Simulation summary

According to PBEsol (partly with r2SCAN force constants) + T-matrix and Boltzmann transport, an As interstitial in rhombohedral GaInZnO₄ [R3m, no. 160] (ordered model, q = +3, n_def = 1×10²⁰ cm⁻³, T = 300 K, BTE-RTA without phonon-carrier scattering) (remark: the same calculation in r2SCAN missed its lab check on dopants that give free carriers; the defect's scattering is probably a little low; the real, disordered material conducts heat much less well; rough, as an atom is too loosely held to be harmonic) has a phonon frequency at 50% thermal conductivity accumulation of 1.3 THz and a phonon mean free path at 50% cumulative thermal conductivity of 120 nm.